At the GGA-PBE level, W3TiSe6Te2 in Pmm2 shows a density of states within about 0.4 eV of the Fermi level of 0.336 states/eV per atom.